Relaxed structures from a DFT study of interstitial H at the As core of the Frank partial of vacancy type in GaAs (F-43m)

They can include metastable forms and reference structures, such as a clean host or a free molecule. Learned potentials proposed many of the starting structures, and made any amorphous part.

The defect in the dipole's cell (As308Ga308H, charge -2, net moment 1 μB), relaxed in r2SCAN:
617
Lattice="21.3215 -21.2769 -1.8854 20.0624 21.2769 1.9412 0 0 16.0337" pbc="T T T"
Ga 24.01 -14.368 0.045
As 24.028 -11.9 0.043
Ga 26.368 -11.087 0.017
As 26.329 -8.614 0.032
As 19.399 -8.517 0.049
Ga 21.725 -7.777 0.046
Ga 28.555 -7.591 0.017
Ga 14.821 -7.422 0.038
Ga 7.858 -6.688 0.031
As 21.718 -5.329 0.04
As 28.509 -5.185 0.028
As 14.842 -4.994 0.024
Ga 24.02 -4.565 0.036
Ga 17.184 -4.354 0.043
As 7.898 -4.236 0.022
Ga 30.553 -3.862 0.042
Ga 10.261 -3.673 -0.007
Ga 3.355 -3.004 0.018
As 24.098 -2.127 0.028
As 17.233 -1.932 0.047
Ga 29.53 -1.689 0.032
Ga 19.546 -1.192 0.04
Ga 26.356 -1.229 0.017
As 3.497 -0.526 0.027
As 37.717 -0.353 0.041
As 19.124 -18.351 0.082
Ga 21.519 -17.596 0.082
As 21.632 -15.133 0.061
Ga 16.968 -14.118 0.067
As 17.025 -11.655 0.058
Ga 19.375 -10.969 0.056
Ga 12.439 -10.429 0.063
As 12.452 -7.981 0.066
As 33.079 -7.405 0.054
Ga 35.283 -6.237 0.062
As 35.286 -3.714 0.054
Ga 37.647 -2.847 0.053
Ga 12.627 -0.879 0.114
As 12.727 1.445 0.783
As 9.612 9.988 1.926
Ga 27.541 -14.334 2.037
As 27.538 -11.814 2.044
Ga 22.864 -11.073 2.049
Ga 29.735 -10.585 2.014
As 22.871 -8.61 2.047
As 29.775 -8.118 2.04
Ga 25.186 -7.795 2.038
As 8.966 -7.61 2.042
As 25.165 -5.337 2.038
As 18.299 -5.207 2.049
Ga 20.614 -4.475 2.046
Ga 27.413 -4.377 2.033
As 4.485 -3.891 2.028
Ga 6.871 -3.247 2.034
Ga 34.058 -2.917 2.05
As 20.68 -2.036 2.037
As 27.718 -1.945 2.031
Ga 22.987 -1.269 2.034
Ga 16.093 -1.105 2.048
As 34.07 -0.296 2.035
Ga 4.783 0.267 2.021
Ga 38.963 0.447 2.042
Ga 31.875 0.993 2.022
As 22.974 1.161 2.027
As 16.238 1.299 2.04
Ga 25.281 1.942 2.021
Ga 18.503 2.085 2.028
As 4.997 2.766 1.991
Ga 7.433 3.516 2.002
As 32.16 3.472 2.012
Ga 34.549 4.024 2.015
As 25.283 4.347 2.01
As 18.469 4.516 2.001
Ga 27.633 4.909 2.009
Ga 13.68 5.239 2.026
Ga 20.769 5.285 2
As 7.488 6.097 1.968
As 34.668 6.506 2.003
As 27.722 7.339 1.995
Ga 9.687 7.434 2.035
As 13.977 7.675 1.957
As 20.825 7.722 1.984
Ga 30.104 7.842 1.998
Ga 23.141 8.455 1.988
Ga 16.241 8.559 1.974
As 30.131 10.294 1.988
As 23.178 10.894 1.976
As 16.299 11.019 1.963
Ga 11.694 11.377 1.955
Ga 25.519 11.568 1.979
Ga 18.601 11.844 1.968
As 25.555 14.008 1.968
As 18.636 14.306 1.955
Ga 20.974 15.077 1.96
As 21.044 17.537 1.951
As 22.7 -18.424 2.091
Ga 17.954 -17.5 2.084
As 25.174 -15.171 2.061
As 18.092 -15.024 2.069
Ga 20.462 -14.295 2.065
As 20.517 -11.831 2.058
As 13.564 -11.359 2.058
Ga 15.92 -10.741 2.062
As 15.939 -8.293 2.056
Ga 18.286 -7.645 2.054
Ga 11.323 -7.022 2.058
Ga 31.898 -6.742 2.055
As 11.335 -4.561 2.062
Ga 13.745 -4.203 2.059
As 31.887 -4.232 2.05
As 13.752 -1.819 2.081
As 7.086 -0.756 2.06
As 11.253 4.669 2.065
As 12.685 1.497 3.282
Ga 14.991 2.139 3.939
As 17.511 17.601 3.946
Ga 19.879 18.388 3.949
As 19.977 20.864 3.935
As 12.468 -7.985 4.037
Ga 28.538 -7.573 4.048
Ga 7.868 -6.68 4.048
As 21.722 -5.334 4.049
As 28.5 -5.172 4.046
Ga 24.025 -4.572 4.046
Ga 3.349 -2.988 4.021
As 24.099 -2.132 4.042
As 17.251 -1.924 4.04
Ga 29.528 -1.688 4.015
Ga 19.559 -1.184 4.036
Ga 26.356 -1.234 4.04
As 3.478 -0.504 4
As 37.712 -0.354 4.043
Ga 1.156 0.381 3.991
As 30.535 0.502 4.032
Ga 35.365 0.518 4.029
As 26.385 1.146 4.036
Ga 21.841 2.002 4.029
As 8.555 2.575 4.035
As 35.629 3.045 4.023
Ga 11.003 3.28 4.024
Ga 3.782 3.627 3.974
As 28.729 4.106 4.033
As 21.878 4.436 4.01
As 15.033 4.54 3.956
Ga 31.121 4.467 4.028
Ga 24.19 5.175 4.026
Ga 17.323 5.342 3.988
As 10.909 6.866 4.031
As 31.219 6.92 4.007
Ga 33.588 7.462 4.01
As 24.259 7.602 3.991
As 17.406 7.775 3.975
Ga 26.602 8.25 3.978
Ga 12.795 8.361 3.976
Ga 19.705 8.565 3.987
As 26.641 10.679 3.977
As 12.91 10.788 3.966
As 19.742 11.014 3.975
Ga 29.017 11.216 3.99
Ga 15.139 11.804 3.966
Ga 22.066 11.767 3.979
As 22.112 14.221 3.968
As 15.161 14.278 3.954
Ga 24.465 14.922 3.975
Ga 17.475 15.133 3.956
As 19.12 -18.352 4.092
Ga 21.514 -17.597 4.094
As 21.614 -15.134 4.077
Ga 23.981 -14.366 4.067
Ga 16.973 -14.125 4.074
As 24.006 -11.898 4.063
As 17.031 -11.662 4.064
Ga 26.33 -11.068 4.051
Ga 19.383 -10.973 4.066
Ga 12.451 -10.43 4.053
As 26.316 -8.601 4.053
As 19.405 -8.522 4.058
Ga 21.732 -7.783 4.055
Ga 14.833 -7.417 4.077
As 33.071 -7.408 4.069
Ga 35.278 -6.243 4.067
As 14.856 -4.987 4.087
Ga 17.196 -4.348 4.056
As 7.908 -4.216 4.053
Ga 30.551 -3.861 4.053
Ga 10.277 -3.68 4.142
As 35.282 -3.719 4.053
Ga 37.641 -2.85 4.059
Ga 12.69 -0.804 4.058
Ga 8.235 0.077 4.119
As 19.541 1.249 4.06
As 10.346 -1.259 4.768
Ga 28.604 1.817 4.79
Ga 9.553 7.597 5.846
As 7.407 6.182 5.935
As 14.001 7.558 5.943
As 9.541 10.075 5.943
As 8.985 -7.613 6.049
As 4.473 -3.879 6.028
Ga 6.843 -3.201 6.046
As 20.665 -2.043 6.048
As 27.733 -1.942 6.044
Ga 22.973 -1.277 6.044
Ga 16.187 -1.035 6.043
As 34.132 -0.324 6.045
Ga 4.67 0.319 6.013
Ga 31.934 0.873 6.032
As 22.929 1.152 6.032
Ga 25.206 1.905 6.028
Ga 18.351 2.105 6.037
As 4.965 2.804 5.987
As 32.158 3.408 6.021
Ga 7.391 3.614 5.994
Ga 34.536 4.013 6.025
As 25.318 4.332 6.015
As 18.446 4.532 6.011
Ga 27.654 5.045 6.013
Ga 13.849 5.105 6.001
Ga 20.757 5.276 6.01
As 34.671 6.496 6.015
As 27.709 7.439 6.001
As 20.839 7.718 5.986
Ga 30.109 7.859 6.006
Ga 16.246 8.518 5.987
Ga 23.153 8.459 5.993
As 30.142 10.306 5.996
As 23.187 10.899 5.983
As 16.29 10.985 5.968
Ga 11.681 11.381 5.957
Ga 25.533 11.554 5.988
Ga 18.592 11.834 5.976
As 25.567 14.004 5.981
As 18.63 14.298 5.963
Ga 20.97 15.077 5.968
As 21.039 17.539 5.957
As 22.699 -18.424 6.104
Ga 17.954 -17.498 6.095
As 25.156 -15.169 6.083
As 18.092 -15.022 6.085
Ga 20.462 -14.294 6.087
Ga 27.513 -14.328 6.053
As 20.517 -11.831 6.076
As 27.516 -11.811 6.07
As 13.56 -11.349 6.066
Ga 22.863 -11.072 6.077
Ga 15.924 -10.762 6.071
Ga 29.698 -10.568 6.064
As 22.87 -8.609 6.066
As 15.951 -8.322 6.066
As 29.769 -8.104 6.066
Ga 25.184 -7.795 6.066
Ga 18.291 -7.651 6.064
Ga 11.371 -7.124 6.059
Ga 31.895 -6.734 6.07
As 25.164 -5.336 6.056
As 18.304 -5.213 6.058
As 11.412 -4.697 6.057
Ga 20.616 -4.481 6.054
Ga 27.411 -4.373 6.055
As 31.886 -4.223 6.062
Ga 13.742 -4.028 6.067
Ga 34.073 -2.932 6.059
As 13.841 -1.576 6.081
As 6.922 -0.672 6.058
Ga 38.957 0.446 6.052
As 16.014 1.371 6.056
As 12.065 3.445 6.232
As 10.377 -1.225 7.314
Ga 28.603 1.821 7.263
Ga 8.328 0.178 7.931
As 10.674 6.943 7.861
Ga 12.83 8.223 7.938
As 12.879 10.691 7.948
As 19.98 20.866 7.945
Ga 7.876 -6.675 8.045
As 14.855 -4.984 8.041
As 7.922 -4.21 8.027
Ga 10.286 -3.65 7.962
Ga 3.352 -2.98 8.03
Ga 29.525 -1.682 8.048
Ga 26.355 -1.228 8.038
As 3.478 -0.496 8.029
Ga 1.154 0.381 8.016
As 30.532 0.507 8.031
As 26.385 1.152 8.024
As 19.541 1.251 8.014
Ga 21.841 2.004 8.031
As 8.595 2.8 8.004
As 35.63 3.043 8.031
Ga 3.78 3.631 7.992
As 28.727 4.114 8.001
Ga 10.713 4.42 8.017
As 21.88 4.439 8.016
As 15.083 4.526 8.047
Ga 31.121 4.467 8.009
Ga 24.191 5.176 8
Ga 17.358 5.344 8.043
As 31.219 6.92 8.008
Ga 33.586 7.469 8.015
As 24.261 7.604 8.001
As 17.446 7.775 7.981
Ga 26.605 8.249 8.023
Ga 19.736 8.571 7.988
As 26.644 10.678 8.003
As 19.753 11.019 7.978
Ga 29.019 11.214 8
Ga 15.114 11.763 7.961
Ga 22.075 11.774 7.984
As 22.116 14.228 7.974
As 15.146 14.251 7.957
Ga 24.466 14.931 7.976
Ga 17.464 15.121 7.962
As 17.503 17.594 7.952
Ga 19.874 18.388 7.957
As 19.122 -18.351 8.101
Ga 21.515 -17.595 8.106
As 21.627 -15.133 8.097
Ga 24 -14.365 8.105
Ga 16.972 -14.121 8.089
As 24.018 -11.899 8.09
As 17.031 -11.66 8.081
Ga 26.353 -11.084 8.104
Ga 19.38 -10.97 8.079
Ga 12.446 -10.438 8.077
As 26.321 -8.611 8.077
As 19.404 -8.519 8.072
As 12.465 -7.99 8.081
Ga 21.729 -7.778 8.07
Ga 28.539 -7.576 8.081
Ga 14.83 -7.416 8.052
As 33.077 -7.43 8.066
Ga 35.278 -6.253 8.075
As 21.721 -5.329 8.062
As 28.5 -5.173 8.066
Ga 24.022 -4.566 8.06
Ga 17.195 -4.339 8.056
Ga 30.546 -3.854 8.064
As 35.283 -3.725 8.068
Ga 37.641 -2.853 8.069
As 24.099 -2.127 8.05
As 17.243 -1.915 8.061
Ga 19.554 -1.182 8.055
Ga 12.693 -0.619 8.062
As 37.712 -0.357 8.061
Ga 35.366 0.518 8.057
Ga 14.933 2.122 8.169
As 12.583 1.721 8.812
Ga 9.464 7.581 9.837
As 14.079 7.674 9.949
Ga 11.699 11.348 9.949
As 11.337 -4.547 10.041
Ga 13.736 -4.147 10.045
As 4.5 -3.873 10.028
Ga 6.887 -3.211 10.023
As 13.73 -1.752 10.018
As 7.118 -0.701 9.97
Ga 4.793 0.278 10.002
Ga 31.875 0.993 10.04
As 22.971 1.166 10.04
Ga 25.278 1.945 10.037
Ga 18.503 2.088 10.045
As 4.973 2.781 10.005
As 32.161 3.472 10.029
Ga 7.385 3.561 9.998
Ga 34.55 4.022 10.033
As 25.278 4.35 10.025
As 18.492 4.519 10.041
Ga 27.629 4.91 10.025
Ga 20.788 5.289 10.029
As 7.385 6.144 9.953
As 34.671 6.503 10.023
As 27.722 7.34 10.012
As 20.844 7.727 10.001
Ga 30.105 7.839 10.014
Ga 23.156 8.462 10.005
Ga 16.326 8.587 9.972
As 9.54 10.049 9.962
As 30.136 10.291 10.005
As 23.191 10.904 9.991
As 16.312 11.03 9.969
Ga 25.531 11.579 9.995
Ga 18.615 11.857 9.977
As 25.57 14.023 9.982
As 18.641 14.314 9.969
Ga 20.98 15.087 9.975
As 21.044 17.547 9.964
As 22.705 -18.428 10.111
Ga 17.955 -17.502 10.105
As 25.205 -15.183 10.113
As 18.092 -15.026 10.094
Ga 27.592 -14.36 10.11
Ga 20.462 -14.297 10.099
As 20.514 -11.832 10.086
As 27.581 -11.837 10.109
As 13.563 -11.359 10.077
Ga 22.858 -11.071 10.089
Ga 15.918 -10.739 10.078
As 22.869 -8.609 10.077
As 15.938 -8.29 10.071
As 29.79 -8.145 10.071
Ga 25.184 -7.793 10.079
As 8.971 -7.606 10.054
Ga 18.284 -7.64 10.07
Ga 11.327 -7.011 10.05
Ga 31.893 -6.741 10.065
As 25.162 -5.334 10.067
As 18.297 -5.2 10.065
Ga 20.611 -4.471 10.063
Ga 27.408 -4.369 10.068
As 31.888 -4.23 10.059
Ga 34.059 -2.917 10.063
As 20.675 -2.031 10.057
As 27.716 -1.938 10.057
Ga 22.983 -1.264 10.054
Ga 16.085 -1.086 10.056
As 34.07 -0.295 10.052
Ga 38.961 0.448 10.06
As 16.237 1.315 10.053
Ga 13.976 5.271 10.072
Ga 29.81 -10.625 10.182
As 11.567 4.742 10.416
As 12.764 1.447 11.338
As 10.879 6.831 11.653
Ga 12.893 8.316 11.942
As 12.456 -7.97 12.046
As 7.899 -4.224 12.043
Ga 3.357 -2.998 12.029
Ga 29.531 -1.691 12.028
Ga 12.634 -0.859 12.029
As 3.501 -0.521 11.995
Ga 8.28 0.002 12.041
Ga 1.177 0.375 12.004
As 30.535 0.501 12.049
Ga 35.367 0.518 12.048
Ga 21.844 2.003 12.047
Ga 15.029 2.127 11.988
As 8.547 2.506 11.987
As 35.629 3.044 12.042
Ga 3.787 3.612 12.011
As 28.728 4.106 12.048
As 21.887 4.437 12.039
Ga 31.12 4.467 12.045
Ga 24.196 5.177 12.048
Ga 17.372 5.344 12.048
As 31.218 6.921 12.025
Ga 33.587 7.462 12.027
As 24.262 7.604 12.013
As 17.436 7.779 11.991
Ga 26.605 8.252 11.996
Ga 19.731 8.572 12.003
As 26.644 10.682 11.994
As 12.89 10.758 11.972
As 19.751 11.021 11.987
Ga 29.021 11.218 12.004
Ga 15.131 11.78 11.969
Ga 22.075 11.776 11.992
As 22.122 14.231 11.98
As 15.157 14.261 11.964
Ga 24.476 14.936 11.987
Ga 17.472 15.126 11.971
As 17.508 17.596 11.961
Ga 19.877 18.386 11.966
As 19.974 20.863 11.956
As 19.127 -18.352 12.112
Ga 21.523 -17.602 12.117
As 21.632 -15.138 12.103
Ga 24.007 -14.373 12.107
Ga 16.966 -14.123 12.092
As 24.019 -11.904 12.091
As 17.024 -11.66 12.082
Ga 26.355 -11.092 12.094
Ga 19.373 -10.969 12.085
Ga 12.447 -10.417 12.065
As 26.33 -8.616 12.078
As 19.397 -8.518 12.075
Ga 21.723 -7.776 12.075
Ga 28.557 -7.588 12.077
Ga 14.82 -7.4 12.078
As 33.09 -7.375 12.065
Ga 7.86 -6.681 12.056
Ga 35.291 -6.226 12.075
As 21.716 -5.328 12.067
As 28.507 -5.183 12.067
As 14.837 -4.967 12.079
Ga 24.017 -4.563 12.066
Ga 17.182 -4.343 12.069
Ga 30.554 -3.864 12.068
Ga 10.262 -3.665 12.107
As 35.289 -3.708 12.066
Ga 37.648 -2.844 12.075
As 24.095 -2.126 12.061
As 17.228 -1.921 12.056
Ga 19.542 -1.185 12.054
Ga 26.352 -1.228 12.062
As 37.717 -0.35 12.063
As 19.546 1.248 12.074
As 26.384 1.151 12.053
Ga 11.019 3 12.059
As 15.086 4.525 12.083
As 10.328 -1.291 12.619
Ga 28.604 1.817 12.806
Ga 9.974 6.138 13.859
As 9.786 9.841 13.924
Ga 29.865 -10.671 13.981
As 4.47 -3.898 14.042
Ga 6.844 -3.233 14.047
As 6.962 -0.735 14.036
Ga 4.696 0.234 14.029
Ga 31.935 0.872 14.049
As 22.931 1.153 14.05
Ga 25.208 1.906 14.046
As 4.956 2.709 14.006
Ga 7.38 3.4 14.013
As 32.157 3.408 14.038
Ga 34.534 4.014 14.043
As 25.323 4.333 14.035
Ga 27.658 5.046 14.031
Ga 20.77 5.276 14.043
As 7.475 5.905 13.961
As 34.666 6.497 14.034
As 27.709 7.44 14.02
As 14.012 7.612 13.974
As 20.834 7.717 14.014
Ga 30.108 7.863 14.022
Ga 16.274 8.544 13.986
Ga 23.149 8.458 14.015
As 30.14 10.31 14.013
As 23.181 10.897 14
As 16.294 11.007 13.983
Ga 11.635 11.429 13.95
Ga 25.527 11.553 14.004
Ga 18.599 11.841 13.987
As 25.56 14 13.994
As 18.635 14.304 13.978
Ga 20.974 15.078 13.982
As 21.045 17.538 13.97
As 22.718 -18.428 14.122
Ga 17.953 -17.499 14.111
As 25.239 -15.187 14.088
As 18.089 -15.022 14.098
Ga 27.651 -14.381 14.094
Ga 20.458 -14.295 14.097
As 27.612 -11.853 14.06
As 20.512 -11.83 14.088
As 13.551 -11.34 14.082
Ga 22.856 -11.068 14.085
Ga 15.915 -10.753 14.084
As 22.868 -8.606 14.077
As 15.937 -8.311 14.074
As 29.81 -8.177 14.063
Ga 25.183 -7.789 14.071
As 8.976 -7.61 14.063
Ga 18.28 -7.648 14.078
Ga 11.361 -7.101 14.072
Ga 31.897 -6.747 14.075
As 25.163 -5.331 14.067
As 18.291 -5.211 14.071
As 11.376 -4.683 14.067
Ga 20.605 -4.48 14.07
Ga 27.412 -4.37 14.065
As 31.892 -4.23 14.074
Ga 13.715 -4.055 14.075
Ga 34.075 -2.933 14.074
As 20.655 -2.043 14.063
As 27.736 -1.94 14.058
As 13.791 -1.616 14.084
Ga 22.965 -1.276 14.061
Ga 16.141 -1.076 14.073
As 34.131 -0.326 14.061
Ga 38.971 0.446 14.069
As 16.044 1.338 14.081
Ga 18.374 2.094 14.06
As 11.503 4.167 14.119
As 18.462 4.522 14.063
Ga 13.812 5.173 14.062
Ga 28.604 1.82 15.279
As 10.328 -1.299 15.518
As 10.841 7.289 15.864
Ga 12.955 8.516 15.949
Ga 8.263 -0.009 16.042
Ga 1.178 0.376 16.036
As 30.532 0.504 16.047
As 19.55 1.241 16.039
As 26.387 1.15 16.041
As 8.532 2.482 16.045
As 35.629 3.043 16.048
Ga 3.81 3.608 16.011
As 28.729 4.113 16.018
As 21.891 4.433 16.041
Ga 31.121 4.468 16.026
Ga 24.199 5.175 16.021
As 31.217 6.922 16.025
Ga 33.581 7.476 16.031
As 24.258 7.602 16.022
As 17.401 7.774 16.011
Ga 26.602 8.248 16.041
Ga 19.704 8.561 16.01
As 26.638 10.677 16.02
As 12.925 10.905 15.953
As 19.737 11.011 15.997
Ga 29.013 11.219 16.016
Ga 15.171 11.845 15.989
Ga 22.062 11.763 16.002
As 22.106 14.216 15.99
As 15.173 14.31 15.974
Ga 24.456 14.918 15.993
Ga 17.488 15.149 15.981
As 17.52 17.614 15.969
Ga 19.891 18.394 15.974
As 20.001 20.869 15.962
Ga 35.367 0.517 16.072
Ga 21.847 1.999 16.053
As 14.986 4.538 16.094
Ga 17.296 5.34 16.05
Ga 15.008 2.14 16.167
H 11.685 6.071 16.19
Ga 10.97 3.111 16.27
